First-principles data

## beta-Si₃N₄, V_N-Hᵢ associate, charge -2, on the N site with 3 Si at 1.73 to 1.74 Å
r2SCAN meta-GGA results
average Bader charge of 2 N atoms 3.2 Å from the defect center: -2.34 e
average Bader charge of 3 N atoms 3.4 Å from the defect center: -2.31 e
Bader effective charge of an individual N atom at a distance of 3.5 Å from the defect center: -2.32 e
average Bader charge of 2 Si atoms 3.5 Å from the defect center: 3.07 e

## α-quartz SiO₂ in P3₂21, As_Si-N_O associate, charge 0, atom: N with 1 As at 1.66 Å and 1 Si at 1.67 Å, part of the defect
r2SCAN meta-GGA results
N Bader charge q (ground state): -1.68 e